Simulation summary

bare (10-10) surface of GaN, ordered monolayer of C6H6O (R-OH → RO* + H*, R = phenyl, H* on a surface anion), coverage 4.06 molecules nm⁻², 2 per surface cell by r2SCAN+rVV10 on rev-vdW-DF2 geometries (remark: this kind of calculation missed its lab check; such changes were mostly too negative) → Φ_coated − Φ_uncoated (step in E_vac at zero band bending) -0.35 eV
one Sn adatom at the A step of Ir(111), the step with a square microfacet by transition-state theory on PBEsol with r2SCAN+rVV10's prefactor (remark: the same calculation in r2SCAN+rVV10 missed its lab check on barriers) → Γ_edge per path for hops along the step foot at 25 °C 220 s⁻¹, Γ_edge per path for hops along the step foot at 100 °C 25000 s⁻¹, Γ_edge per path for hops along the step foot at 250 °C 5.4e+06 s⁻¹, Γ_edge per path for hops along the step foot at 400 °C 1.1e+08 s⁻¹
4H-SiC in P63mc, Mg on Si's site, 4H polytype, charge 0, C3v symmetry, local vibrational mode: the highest of 3, mostly of atoms other than the defect's Mg, in a phonon gap by r2SCAN (remark: its lab check passed, but had no case like this) → harmonic vibrational wavenumber 711 1/cm, harmonic wavenumber for a supercell of 96 lattice sites with single-k-point sampling 692 1/cm, ω_harm (²⁶Mg substituted for ²⁴Mg at the defect Mg) 709 1/cm, wavenumber ν̃ in the harmonic approximation (C-13 rather than C-12 at a site 2.06 Å away from the defect's Mg) 694 1/cm
polar orthorhombic (Pca21) ZrO2 with Zn on 6.25% of the cation sites and Mo on 6.25% of the cation sites, stress-free, one quasi-random Zr28Zn2Mo2O64 cell, uniform polarization reversal through the tetragonal structure by r2SCAN+rVV10 (remark: the tetragonal structure is distorted) → anion switching displacement relative to the cations (mean) 0.547 Å, path-averaged Z* per anion -2.00 e
amorphous InZnO_x (In/Zn = 1/2), In atom (bonded to 5 O; 3.60 Å from the defect) at interstitial H (charge -1; as H on metal; nearest metals Zn at 1.6 Å, In at 1.8 Å, Zn at 2.3 Å, Zn at 3.3 Å and In at 3.4 Å) by LAK on r2SCAN geometries (remark: such values missed their lab check, which had only other elements; a learned potential made the glass; usually not the lowest form at this charge; the sign means little, as η is near 1) → indium-115 quadrupolar coupling C_Q -140 MHz
amorphous In-Zn oxide (In:Zn = 2:1), In atom (with a share of the trapped electrons; neighbours O at 2.16, 2.17 and 2.19 Å; H at 1.91 Å; nearest metal In at 2.91 Å; 1.56 Å from the defect) at an O vacancy with one H 2.5 Å away (charge -1; as H on metal; the missing O was bonded to 4 In; the metals nearest to the vacant site are In at 1.6 Å, In at 1.9 Å, In at 2.4 Å, In at 2.6 Å and Zn at 3.6 Å) by HSE06 on r2SCAN geometries (remark: such values missed their lab check, which had only other elements; a learned potential made the glass; it may ionize in a larger cell; metals trap two of the electrons, and in HSE06 such forms are almost never as stable as charge +1) → indium-115 quadrupolar coupling C_Q 178 MHz, η (EFG) 0.40
adsorbed palladium cluster of 4 atoms on clean TaC(100), lowest-energy structure found, unreacted with the surface by RPBE (remark: the same calculation in r2SCAN+rVV10 missed its lab check) → energy gain per atom on clustering of isolated adatoms (positive if clustering is favorable) 0.35 eV, energy to remove one atom from the cluster as an isolated adatom 0.59 eV, binding energy per atom relative to free atoms (positive = bound) 2.99 eV, reaction energy for dissociation into adsorbed fragments of 2 and 2 atoms 0.57 eV
α-cristobalite SiO2(101) with 4.9 single silanols per nm², reaction O-AlMeCl* + H2 → O-AlHCl* + CH4 (co-reactant's ligand exchange; following O-H* + AlMe2Cl → O-AlMeCl* + CH4; the grafted Al is bonded to one O and one OH of the surface), 1.63 nm² cell by rev-vdW-DF2//r2SCAN+rVV10 (remark: r2SCAN+rVV10 missed its lab check on barriers) → barrier height ΔE‡ referenced to the adsorbed reactant state 1.88 eV, TS energy relative to isolated reactants 1.81 eV, back-reaction barrier from the surface-bound products 2.10 eV, overall kinetic barrier (largest E_later − E_earlier over all pairs of states, counting desorption) 1.88 eV
monoclinic HfO2 in P21/c, Nb on Hf's site next to S on O's site, charge -1, spin 1, on the O site with 3 Hf at a mean 2.08 Å, about C1 symmetry, nucleus: Nb with 6 O at 2.16 to 2.25 Å and 1 S at 2.34 Å, part of the defect and with the most spin by HSE06 → Voronoi atomic spin population ρ 1.444 electrons, s-orbital spin population in the atom's PAW sphere 0.010 electrons, Np↑ − Np↓ in the atom's PAW sphere 0.014 electrons, Nd↑ − Nd↓ in the atom's PAW sphere 1.367 electrons
C40 VSi2(0001) / 4 atomic planes of hcp Ru(0001) / C40 VSi2(0001) junction, listed bottom to top, 1:3:1 surface-cell match, strain ≤ 2.2%, close-packed rows parallel by r2SCAN (remark: an idealized interface) → area-normalized net Bader charge of the bottom VSi2 slab 5.0 e/nm², ruthenium net Bader charge per unit area -10.0 e/nm²
zincblende GeSi, point defect C(i), ordered model, q = +1, S = 1/2, without phonon-carrier scattering, n_def = 1×10²⁰ cm⁻³ by PBEsol (partly with r2SCAN force constants) + T-matrix and Boltzmann transport (remark: the same calculation in r2SCAN missed its lab check on dopants that give free carriers; leaves out scattering by the defect's spin or reorientation; from a small supercell, whose images affect the defect strongly; the real, disordered material conducts heat much less well) → lattice contribution to the thermal conductivity at 200 K 52.8 W m⁻¹ K⁻¹, lattice contribution to the thermal conductivity at 400 K 30.9 W m⁻¹ K⁻¹, lattice contribution to the thermal conductivity at 600 K 22.9 W m⁻¹ K⁻¹
gaseous Ca(allyl)2, name: bis(allyl)calcium by binary-encounter-Bethe (BEB) theory on G0W0 levels//ωB97X-D3(BJ) (remark: not checked against measurements) → total electron-impact ionization cross section at 8 eV 0.282 Å², total electron-impact ionization cross section at 10 eV 1.44 Å², total electron-impact ionization cross section at 12 eV 2.62 Å², total electron-impact ionization cross section at 15 eV 5.17 Å², total electron-impact ionization cross section at 20 eV 9.69 Å², total electron-impact ionization cross section at 30 eV 15.8 Å²